Simulation summary

compound; symmetry; method; lattice constant a [Å]; lattice constant c [Å]; density [g/cm³]; mean distance to the nearest neighbour [Å]
NiCu; P-6m2; DFT (PBEsol); 2.467; 4.097; 9.398; 2.467